## Cr3AlC2 (P63/mmc)
r2SCAN meta-GGA results
plasma energy: 3.17 eV
r.m.s. Fermi speed: 2.67 ×10⁵ m/s
figure of merit ρ_0λ: 15.6 ×10⁻¹⁶ Ω m²
min. plasma freq.: 2.23 eV
ω_p,max: 3.55 eV
product of resistivity and electron mean free path along the most favourable axis: 12.3 ×10⁻¹⁶ Ω m²

## Cu4LaP3 (P4/mmm)
r2SCAN meta-GGA results
plasma energy: 4.21 eV
r.m.s. Fermi speed: 5.59 ×10⁵ m/s
figure of merit ρ_0λ: 16.1 ×10⁻¹⁶ Ω m²
min. plasma freq.: 4.11 eV
ω_p,max: 4.41 eV
product of resistivity and electron mean free path along the most favourable axis: 15.3 ×10⁻¹⁶ Ω m²

## Mg23Th6 (Fm-3m)
r2SCAN meta-GGA results
plasma energy: 2.07 eV
r.m.s. Fermi speed: 2.27 ×10⁵ m/s
figure of merit ρ_0λ: 29.7 ×10⁻¹⁶ Ω m²

## NdAu2Al2 (P4/nmm)
r2SCAN meta-GGA results
plasma energy: 5.23 eV
r.m.s. Fermi speed: 6.78 ×10⁵ m/s
figure of merit ρ_0λ: 12.9 ×10⁻¹⁶ Ω m²
min. plasma freq.: 4.21 eV
ω_p,max: 5.67 eV
product of resistivity and electron mean free path along the most favourable axis: 11.1 ×10⁻¹⁶ Ω m²

## In4RhYb (Pmma)
r2SCAN meta-GGA results
plasma energy: 3.21 eV
r.m.s. Fermi speed: 4.89 ×10⁵ m/s
figure of merit ρ_0λ: 25.2 ×10⁻¹⁶ Ω m²
min. plasma freq.: 2.97 eV
ω_p,max: 3.63 eV
product of resistivity and electron mean free path along the most favourable axis: 20.6 ×10⁻¹⁶ Ω m²

## MoTa2Ti (P4/mmm)
r2SCAN meta-GGA results
plasma energy: 5.14 eV
r.m.s. Fermi speed: 3.93 ×10⁵ m/s
figure of merit ρ_0λ: 8.05 ×10⁻¹⁶ Ω m²
min. plasma freq.: 3.83 eV
ω_p,max: 5.69 eV
product of resistivity and electron mean free path along the most favourable axis: 6.54 ×10⁻¹⁶ Ω m²

## Au3CuCa2Ge4 (P-4m2)
r2SCAN meta-GGA results
plasma energy: 5.22 eV
r.m.s. Fermi speed: 7.80 ×10⁵ m/s
figure of merit ρ_0λ: 14.7 ×10⁻¹⁶ Ω m²
min. plasma freq.: 4.95 eV
ω_p,max: 5.35 eV
product of resistivity and electron mean free path along the most favourable axis: 13.6 ×10⁻¹⁶ Ω m²

## BaAu2In (Pnma)
r2SCAN meta-GGA results
plasma energy: 2.78 eV
r.m.s. Fermi speed: 5.23 ×10⁵ m/s
figure of merit ρ_0λ: 36.9 ×10⁻¹⁶ Ω m²
min. plasma freq.: 1.94 eV
ω_p,max: 3.53 eV
product of resistivity and electron mean free path along the most favourable axis: 24.6 ×10⁻¹⁶ Ω m²

## ordered Mg0.7Zn0.3 (P6_3mc)
r2SCAN meta-GGA results
plasma energy: 4.46 eV
r.m.s. Fermi speed: 6.74 ×10⁵ m/s
figure of merit ρ_0λ: 17.8 ×10⁻¹⁶ Ω m²
min. plasma freq.: 4.31 eV
ω_p,max: 4.75 eV
product of resistivity and electron mean free path along the most favourable axis: 15.7 ×10⁻¹⁶ Ω m²

## Sr2Li2Ge3 (Cmcm)
r2SCAN meta-GGA results
plasma energy: 2.60 eV
r.m.s. Fermi speed: 3.95 ×10⁵ m/s
figure of merit ρ_0λ: 31.2 ×10⁻¹⁶ Ω m²
min. plasma freq.: 1.93 eV
ω_p,max: 3.22 eV
product of resistivity and electron mean free path along the most favourable axis: 20.8 ×10⁻¹⁶ Ω m²

## Pd5La2Sb3 (Cmc2_1)
r2SCAN meta-GGA results
plasma energy: 2.41 eV
r.m.s. Fermi speed: 3.36 ×10⁵ m/s
figure of merit ρ_0λ: 32.9 ×10⁻¹⁶ Ω m²
min. plasma freq.: 1.29 eV
ω_p,max: 3.48 eV
product of resistivity and electron mean free path along the most favourable axis: 17.1 ×10⁻¹⁶ Ω m²

## Zn2RhBa2 (C2/m)
r2SCAN meta-GGA results
plasma energy: 2.59 eV
r.m.s. Fermi speed: 3.31 ×10⁵ m/s
figure of merit ρ_0λ: 27.4 ×10⁻¹⁶ Ω m²
min. plasma freq.: 2.37 eV
ω_p,max: 2.91 eV
product of resistivity and electron mean free path along the most favourable axis: 22.6 ×10⁻¹⁶ Ω m²

## Zn6PdNi (P4/mmm)
r2SCAN meta-GGA results
plasma energy: 8.16 eV
r.m.s. Fermi speed: 10.5 ×10⁵ m/s
figure of merit ρ_0λ: 7.86 ×10⁻¹⁶ Ω m²
min. plasma freq.: 8.09 eV
ω_p,max: 8.19 eV
product of resistivity and electron mean free path along the most favourable axis: 7.75 ×10⁻¹⁶ Ω m²

## Zn6Au6La (Immm)
r2SCAN meta-GGA results
plasma energy: 4.69 eV
r.m.s. Fermi speed: 7.18 ×10⁵ m/s
figure of merit ρ_0λ: 17.1 ×10⁻¹⁶ Ω m²
min. plasma freq.: 4.12 eV
ω_p,max: 5.56 eV
product of resistivity and electron mean free path along the most favourable axis: 13.0 ×10⁻¹⁶ Ω m²

## La4PtTe2S (P2/m)
r2SCAN+rVV10 results
plasma energy: 2.30 eV
r.m.s. Fermi speed: 3.27 ×10⁵ m/s
figure of merit ρ_0λ: 32.3 ×10⁻¹⁶ Ω m²
min. plasma freq.: 1.68 eV
ω_p,max: 2.62 eV
product of resistivity and electron mean free path along the most favourable axis: 25.5 ×10⁻¹⁶ Ω m²

## Rh2GaO6 (P4_2/mnm)
r2SCAN meta-GGA results
plasma energy: 0.78 eV
r.m.s. Fermi speed: 1.16 ×10⁵ m/s
figure of merit ρ_0λ: 98.7 ×10⁻¹⁶ Ω m²
min. plasma freq.: 0.75 eV
ω_p,max: 0.86 eV
product of resistivity and electron mean free path along the most favourable axis: 80.7 ×10⁻¹⁶ Ω m²